DFT results

At the rev-vdW-DF2 level, zirconium disulfide (P6_3/mmc) shows a density of states within about 0.2 eV of the Fermi level of 0.242 states/eV per atom.
At the rMS-RPBEl level, Sb2O2Se (Immm) (at 1 GPa) shows a density of states within about 0.2 eV of the Fermi level of 0.077 states/eV per atom.
According to HSE06 hybrid DFT, Au2Pb3 (P6_3/mmc) has a density of states within about 0.2 eV of the Fermi level of 0.439 states/eV per atom.
According to r2SCAN meta-GGA, AuAsSe (P21/m) has a density of states within about 0.2 eV of the Fermi level of 0.431 states/eV per atom.